First-principles data

| Crystal | Space group | Theory | Computed widest gap near the Fermi level [eV] | Computed gap between filled and empty levels [eV] |
|---|---|---|---|---|
| Bi2CuKS4 | P21 | HSE06 hybrid DFT | 1.583 | 1.583 |
| ordered Mg0.5Zn0.5Se | Pmn21 | DFT (PBEsol) | 1.789 | 1.789 |